DFT results

HSE06 (partly with r2SCAN force constants) + T-matrix and Boltzmann transport run on 4H-SiC (P63mc), Ag on Si's site, 4H polytype, hexagonal (h) Si site, neutral, 3 unpaired electrons, 1e20 defects/cm³, averaged over directions (remark: the same calculation in r2SCAN missed its lab check; leaves out scattering by the defect's spin or reorientation; from a small supercell, whose images affect the defect strongly) finished: phonon thermal conductivity at 300 K with the defect's mass mismatch but unchanged force constants = 187 W/m-K, lattice thermal conductivity at 300 K with defect scattering from force-constant changes only = 247 W/m-K